Calculated properties

- model 2 of the a-SiO2/a-InGaZnO4 interface with a nearby oxygen vacancy, distance to interface 1 = 5.2 Å, in a-InGaZnO4, nearest neighbors 1 × Ga, 1 × In, 2 × Zn: HISS (remark: one site in one model; one charge is only metastable; the glass itself may hold the carrier; a nearby site is lower; a lower state of another sort isn't counted; not converged with the cell's size; a lower structure may be missing; the same calculation in HSE06 missed its lab check) thermodynamic charge-state transition energy (+2/+1) measured from the valence band top of amorphous InGaZnO4 3.65 eV